SCAN gives a 2D sheet of ordered GeTe$_{0.5}$Se$_{0.5}$ an electron affinity of 3.4 eV.

r2SCAN gives trigonal TiMoN$_{2}$ (P3m1, #156) a lattice constant a of 2.870 Å and a lattice constant c of 11.08 Å.